Task: estimate the DFT-PBEsol result for FeAu₂In in Pmmm, No. 47 (-1.5% uniaxial strain parallel to [100]).
Answer: magnetic moment 0.00 μB/atom

Task: estimate the sX-LDA result for C₁₄H₁₂N₂O₄ in P1̄, No. 2 (P = 1.5 GPa) (remark: doubtful: the cell's symmetry or starting geometry may have kept it from a lower structure).
Answer: calculated smallest direct gap 3.176 eV and hole mass (harmonic mean over directions) 2.320 m_e